Simulation summary

CoReO4 [Cmmm] was studied in DFT-PBEsol, where its DOS within ~0.2 eV of EF equals 0.394 states/eV per atom.
Within DFT-HSE06, WTe2 [P63mc] (on the lattice of PtTe2) (remark: doubtful: the average over energy may be far from the value at the Fermi level itself, and can even change the other way) is found to have a DOS within ~0.2 eV of EF of 0.285 states/eV per atom.
Within DFT-PBEsol, ScP [P63/mmc] (started as NiAs type) is found to have a DOS within ~0.2 eV of EF of 0.176 states/eV per atom and a ⟨vF⟩ of 5.045 10⁵ m/s.
intermetallic RhPt6Ag3 [P3m1] was studied in DFT-HSE06, where its DOS within ~0.2 eV of EF equals 0.519 states/eV per atom, its electron spin polarization in an energy window around EF equals -27.21 % and its largest atomic spin magnetic moment equals 1.609 μB.
Within optPBE-vdW, PbAs [P-3m1] is found to have a DOS within ~0.2 eV of EF of 0.375 states/eV per atom, a ⟨vF⟩ of 6.068 10⁵ m/s and a ΔE (vs. C2/m phase) of 131.5 meV/atom.
Fe2Pd2Ni3 [C2/m] was studied in DFT (LDA), where its DOS within ~0.2 eV of EF equals 1.014 states/eV per atom, its electron spin polarization in an energy window around EF equals -65.00 % and its largest atomic spin magnetic moment equals 2.722 μB.
Hg1 S1 Se1 Zn1 [P2/m] was studied in WC, where its DOS within ~0.2 eV of EF equals 0.279 states/eV per atom.
intermetallic FeCoPtPd [Pmmm] (on the lattice of FeCoPtNi) was studied in DFT-PBEsol, where its DOS within ~0.2 eV of EF equals 0.628 states/eV per atom, its ⟨vF⟩ equals 4.004 10⁵ m/s, its electron spin polarization in an energy window around EF equals -34.81 %, its largest atomic spin magnetic moment equals 2.844 μB and its orbital moment m_orb of the most strongly magnetic element equals 0.058 μB.